Computed values

r2SCAN gives Y₂Rh₄Pt₂B (I4/mmm, #139) an EFG Vzz (Rh) of -2.97 ×10²¹ V/m², a Rh-site field-gradient asymmetry parameter of 0.35, an EFG Vzz (Pt) of -12.2 ×10²¹ V/m² and a Pt-site field-gradient asymmetry parameter of 0.00.

r2SCAN predicts that Zr₅IrZn₄ (P4/mmm, #123) has an EFG Vzz (Ir) of -18.2 ×10²¹ V/m², an Ir-site field-gradient asymmetry parameter of 0.00, a magnitude of e²qQ/h at the Ir site of 359 MHz and a highest pure quadrupole resonance frequency of iridium of 180 MHz.

r2SCAN gives Cr₂RhIr₅ (Amm2, #38) an EFG Vzz (Rh) of -1.55 ×10²¹ V/m².

r2SCAN predicts that YIr₄B₄ (P4₂/n, #86) has an EFG Vzz (Ir) of 11.8 ×10²¹ V/m², an Ir-site field-gradient asymmetry parameter of 0.82, a magnitude of e²qQ/h at the Ir site of 233 MHz and a highest pure quadrupole resonance frequency of iridium of 129 MHz.

r2SCAN+rVV10 gives Cs₆Au₂OCl₂ (C2/m, #12) an EFG Vzz (Au) of -2.50 ×10²¹ V/m², an Au-site field-gradient asymmetry parameter of 0.64, a magnitude of e²qQ/h at the Au site of 33.0 MHz and a highest pure quadrupole resonance frequency of gold of 17.6 MHz.

r2SCAN+rVV10 gives Sr₄AuGa (P4/mmm, #123) an EFG Vzz (Au) of -1.44 ×10²¹ V/m², an Au-site field-gradient asymmetry parameter of 0.00, a magnitude of e²qQ/h at the Au site of 19.0 MHz, a highest pure quadrupole resonance frequency of gold of 9.52 MHz and an EFG Vzz (Ga) of -4.05 ×10²¹ V/m².

r2SCAN predicts that Sc4Ni3Ir (Pmmm) has an EFG Vzz (Ir) of -5.90 ×10²¹ V/m², an Ir-site field-gradient asymmetry parameter of 0.54, a magnitude of e²qQ/h at the Ir site of 116 MHz and a highest pure quadrupole resonance frequency of iridium of 61.0 MHz.

r2SCAN predicts that BaAuSn4 (Cmcm) has an EFG Vzz (Au) of -5.81 ×10²¹ V/m² and an Au-site field-gradient asymmetry parameter of 0.33.

r2SCAN predicts that BaMgPtZn2 (Imm2) has an EFG Vzz (Pt) of -17.6 ×10²¹ V/m² and a Pt-site field-gradient asymmetry parameter of 0.66.

r2SCAN predicts that Ba₃Sr₂Ga₂ (C2/m, #12) has an EFG Vzz (Sr) of 3.14 ×10²¹ V/m², a Sr-site field-gradient asymmetry parameter of 0.14, a magnitude of e²qQ/h at the Sr site of 23.2 MHz, a highest pure quadrupole resonance frequency of strontium of 3.86 MHz, an EFG Vzz (Ga) of 7.20 ×10²¹ V/m² and a Ga-site field-gradient asymmetry parameter of 0.66.

r2SCAN gives MgPtCuAu (Pmmm, #47) an EFG Vzz (Au) of 21.9 ×10²¹ V/m² and an Au-site field-gradient asymmetry parameter of 0.45.

r2SCAN gives Y₃Mg₂Pt₃ (P6₃/mcm, #193) an EFG Vzz (Pt) of 15.7 ×10²¹ V/m² and a Pt-site field-gradient asymmetry parameter of 0.17.

r2SCAN gives KCoAu₃(CN)₆ (P312, #149) an EFG Vzz (Au) of -85.6 ×10²¹ V/m², an Au-site field-gradient asymmetry parameter of 0.07, a magnitude of e²qQ/h at the Au site of 1132 MHz and a highest pure quadrupole resonance frequency of gold of 567 MHz.

r2SCAN predicts that Hf₅IrZn₄ (P4/mmm, #123) has an EFG Vzz (Ir) of -19.0 ×10²¹ V/m², an Ir-site field-gradient asymmetry parameter of 0.00, a magnitude of e²qQ/h at the Ir site of 374 MHz and a highest pure quadrupole resonance frequency of iridium of 187 MHz.

r2SCAN gives Y₃RhIr₂In₃ (P6̄2m, #189) an EFG Vzz (Ir) of 28.3 ×10²¹ V/m² and an Ir-site field-gradient asymmetry parameter of 0.00.

r2SCAN gives MgPtZn (Imma) an EFG Vzz (Pt) of -29.4 ×10²¹ V/m² and a Pt-site field-gradient asymmetry parameter of 0.17.